DFT results

* interstitial H atom in the vicinity of the a-La2O3/a-SiO2 interface, 3.5 Å deep in the amorphous SiO2 measured from interface #2, number of bonds: 1 to O for charge +1 e, 1 to Si for charge -1 e: DFT-HSE06 (remark: one site in one model; one charge is only metastable; not converged with the cell's size; its depth differs with its charge; this method missed its lab check) (+1/0) charge transition level above the VBM of amorphous La2O3 5.28 eV, trap level (+1/0) below EC of a-La2O3 -0.56 eV, (+1/0) charge transition level above the VBM of amorphous SiO2 7.48 eV, trap level (+1/0) below EC of a-SiO2 -0.01 eV